Simulation summary

* Co at the Σ5 (001) twist grain boundary in fcc Cu, 1 solute atom per 0.64 nm²: r²SCAN (remark: this method missed its lab check) E_seg,min (from a bulk Cu substitutional site, negative if bound) -0.07 eV